crystal; symmetry; system; method; result; observed
ordered Hf0.5Ti0.5O2; P21; -; HSEsol; computed bandgap energy 3.98 eV; Hf0.5Ti0.5O2 (orthorhombic, Pbcn): optical gap = 3.42 eV (nanostructure, nanocrystalline sputtered film, allowed indirect transition, optical transmission)
Ru3Rh; Pm-3m; -; r2SCAN; V/N 13.6 A^3/atom; -
RhCo; R-3m; ε_biax = -3% in the (11-20) plane; PBE; "electronic density of states near the Fermi level (within about 0.2 eV) 1.176 states/eV per atom; ⟨v_F⟩ 3.697 10⁵ m/s; spin polarisation near the Fermi level -14.59 %; maximum site-projected spin moment 1.680 Bohr magnetons"; -
ordered Sn0.5Ge0.5O2; P2/c; ε_biax = +2% in the (001) plane; PET-MAD-S 1.6 (machine-learned potential); V/N 10.7 A^3/atom; -
Sc2Ge2Se5; P-3m1; -; HSE03; computed smallest direct gap 1.070 eV; -
Sn6S5Se; Amm2; pressure: 2 GPa; PBEsol; V/N 22.5 A^3/atom; -
TiMoGe2; P-6m2; ε_biax = +0.8% in the (0001) plane; PBE; "electronic density of states near the Fermi level (within about 0.2 eV) 0.625 states/eV per atom; ⟨v_F⟩ 3.502 10⁵ m/s; strain-induced change in total energy 1.036 meV/atom; mean in-plane stress (negative in compression) 1.205 GPa"; -
LaYTi2O6; P4/mmm; pressure: 6 GPa; PBEsol; relative volume change -2.751 %; -